DFT results

According to RPBE, an adsorbed Cu monomer at a type-B step (triangular microfacet) on Ir(111) has an energy at the lower step edge relative to the terrace of -0.499 eV.